DFT results

According to RPBE, MgLa2Si2 (P4/mbm) (compare: mixture) has a volume in RPBE of 25.95 Å³ per atom and a formation energy in RPBE of -0.657 eV per atom. According to DFT (r2SCAN), SrFeO4 (I41/a) has an energy of formation of -1.84 eV per atom. At the r²SCAN+rVV10 level, SnGeSe4 (112) (I-4) shows a surface energy of 0.57 J/m². According to DFT (r2SCAN), OsV (Pm-3m) has an energy of formation of -0.32 eV per atom. According to DFT (r2SCAN), Al2Ag2Ta2C (0001) (R-3m) (remark: on (0001), next to Ag) has a barrier to splitting gaseous H2O in r2SCAN of 1.29 eV, a barrier to splitting adsorbed H2O in r2SCAN of 1.57 eV, a transition-state energy for splitting H2O in r2SCAN of 1.29 eV and an energy of H2O's fragments side by side in r2SCAN of 0.70 eV. According to DFT (r2SCAN), SnCu6Si2S9 (Cc) has a volume of 18.2 Å³ per atom. At the DFT (r2SCAN) level, Sn2TlMg2As5 (C2) shows an energy of formation of -0.30 eV per atom. According to r²SCAN+U, ilmenite TiCdO3 (0001) (R-3) (on: cation) has an adsorption energy of H2O on a metal or metalloid ion of -0.90 eV, an adsorption energy of NH3 on a metal or metalloid ion of -1.01 eV and an adsorption energy of H2O on a metal or metalloid ion less that of NH3 of 0.11 eV. According to hybrid DFT (HSE06), ZrMgLi2O4 (I-4m2) has a net moment of 0.00 μB per atom. At the hybrid DFT (HSE06) level, VCsTeO5 (P2_1/c) shows a calculated band gap of 4.59 eV. According to DFT (r2SCAN), Hf2ScCN2 (P4/nmm) has an energy of formation of -1.80 eV per atom. At the r²SCAN+rVV10 level, Cd2SiTe4 (I-4) shows an energy of formation of -0.33 eV per atom. At the DFT (r2SCAN) level, Nb4Ga19BePO40 (P1) shows a density of 5.47 g/cm³, an energy above competing phases of 64 meV/atom and a cohesive energy of 5.30 eV/atom. According to r²SCAN+rVV10, In7ZnLiTe8 (R3m) has a bulk modulus of 24 GPa. At the DFT (r2SCAN) level, AlInAuAgTh (P4/nmm) shows a net moment of 0.00 μB per atom. According to r²SCAN+rVV10, ZrGaTe3 (R-3) has a density of 5.85 g/cm³, an energy above competing phases of 85 meV/atom and a cohesive energy of 4.00 eV/atom.